Mo(C6H6)2 adsorbed on non-crystalline Si3N4 with 4.3 surface NH2 and 4.3 surface NH per square nanometer (A = 1.16 nm² per cell) was studied in transition-state theory on r²SCAN+rVV10 (remark: not checked against measurements; a structure isn't fully relaxed; one patch of a glass that a learned potential made; the slab has a lower form), where its activation energy of non-dissociative desorption at 250 °C (Arrhenius) equals 0.71 eV, its base-10 logarithm of the Arrhenius A factor for non-dissociative desorption in s⁻¹ at 250 °C equals 16.7, its log10 k_des (k_des in s⁻¹) for desorption of the intact molecule at 150 °C equals 8.2, its log10 k_des (k_des in s⁻¹) for desorption of the intact molecule at 250 °C equals 9.9, its log10 k_des (k_des in s⁻¹) for desorption of the intact molecule at 350 °C equals 10.9 and its log10 k_des (k_des in s⁻¹) for desorption of the intact molecule at 450 °C equals 11.7.

Within transition-state theory on optB88-vdW//r²SCAN+rVV10, Mo(CO)6 adsorbed on a full inhibitor layer of HCOOH (bound by HCOOH + OH* → CHO2* + H2O; 4.1 per nm²) on amorphous SiO2 with 4.1 OH/nm² (A = 1.45 nm² per cell) (remark: not checked against measurements; one patch of a glass that a learned potential made; the slab has a lower form; with estimated vibrations) is found to have an activation energy of non-dissociative desorption at 250 °C (Arrhenius) of 0.58 eV, a log10 k_des (k_des in s⁻¹) for desorption of the intact molecule at 150 °C of 9.5, a log10 k_des (k_des in s⁻¹) for desorption of the intact molecule at 250 °C of 10.8 and a log10 k_des (k_des in s⁻¹) for desorption of the intact molecule at 350 °C of 11.7.

Within transition-state theory on r²SCAN+rVV10, MoO2Cl2 adsorbed on a full inhibitor layer of butylphosphonic acid (bound by BuPO3H2 + OH* → PC4H10O3* + H2O; 5.4 per nm²), less one molecule per cell, on amorphous Al2O3 with 7.2 OH per nm² (1.11 nm² cell) (remark: not checked against measurements; one patch of a glass that a learned potential made; the reference layer relaxed to a lower form; the slab has a lower form; with estimated vibrations) is found to have an activation energy of non-dissociative desorption at 400 °C (Arrhenius) of 1.12 eV, a base-10 logarithm of the Arrhenius A factor for non-dissociative desorption in s⁻¹ at 400 °C of 18.4, a log10 k_des (k_des in s⁻¹) for desorption of the intact molecule at 250 °C of 7.6, a log10 k_des (k_des in s⁻¹) for desorption of the intact molecule at 400 °C of 10.0 and a log10 k_des (k_des in s⁻¹) for desorption of the intact molecule at 550 °C of 11.5.

Bis(cyclopentadienyl)ruthenium adsorbed on a full inhibitor layer of pyridine (bound by pyridine → C5H4N* + ½ H2; 4.5 per nm²) on pristine (100) surface of TiN (A = 1.78 nm² per cell) was studied in transition-state theory on optB88-vdW//r²SCAN+rVV10 (remark: not checked against measurements; with estimated vibrations), where its activation energy of non-dissociative desorption at 250 °C (Arrhenius) equals 0.63 eV, its log10 k_des (k_des in s⁻¹) for desorption of the intact molecule at 150 °C equals 8.8, its log10 k_des (k_des in s⁻¹) for desorption of the intact molecule at 250 °C equals 10.3 and its log10 k_des (k_des in s⁻¹) for desorption of the intact molecule at 350 °C equals 11.2.

Within transition-state theory on rev-vdW-DF2//r²SCAN+rVV10, tetrakis(dimethylamido)molybdenum adsorbed on W (110), bare (A = 1.13 nm² per cell) (remark: this method missed its lab check on desorption; a lower, reacted state exists; the adsorbed molecule has a nearly broken bond) is found to have an activation energy of non-dissociative desorption at 250 °C (Arrhenius) of 4.23 eV, a log10 k_des (k_des in s⁻¹) for desorption of the intact molecule at 150 °C of -27.4, a log10 k_des (k_des in s⁻¹) for desorption of the intact molecule at 250 °C of -17.8, a log10 k_des (k_des in s⁻¹) for desorption of the intact molecule at 350 °C of -11.2 and a log10 k_des (k_des in s⁻¹) for desorption of the intact molecule at 450 °C of -6.5.

Within transition-state theory on HSE06-D3(BJ)//r²SCAN+rVV10, bis(cyclopentadienyl)dimethylhafnium adsorbed on a full inhibitor layer of butanethiol (bound by BuSH + OH* → C4H9S* + H2O; 3.3 per nm²), less one molecule per cell, on amorphous HfO2 with 6.7 OH per nm² (1.19 nm² cell) (remark: not checked against measurements; one patch of a glass that a learned potential made; with estimated vibrations) is found to have an activation energy of non-dissociative desorption at 250 °C (Arrhenius) of 0.80 eV, a log10 k_des (k_des in s⁻¹) for desorption of the intact molecule at 150 °C of 8.2, a log10 k_des (k_des in s⁻¹) for desorption of the intact molecule at 250 °C of 10.1 and a log10 k_des (k_des in s⁻¹) for desorption of the intact molecule at 350 °C of 11.3.

MoCl5 adsorbed on a full inhibitor layer of aniline (bound by aniline → C6H6N* + ½ H2; 1.9 per nm²) on Ru (0001), bare (A = 1.57 nm² per cell) was studied in transition-state theory on optB88-vdW//r²SCAN+rVV10 (remark: not checked against measurements; the inhibitors move aside, over an unknown barrier; with estimated vibrations), where its activation energy of non-dissociative desorption at 400 °C (Arrhenius) equals 4.00 eV, its log10 k_des (k_des in s⁻¹) for desorption of the intact molecule at 250 °C equals -19.9, its log10 k_des (k_des in s⁻¹) for desorption of the intact molecule at 400 °C equals -11.3 and its log10 k_des (k_des in s⁻¹) for desorption of the intact molecule at 550 °C equals -5.9.